{"formula": "FeGa2Rh5", "sg": "I4/mmm", "xc": "DFT-r2SCAN", "L*": 84, "a* coordinate in CIELAB color space": -1, "yellowness (b*)": -1, "chroma in the CIE L*a*b* colour space": 1}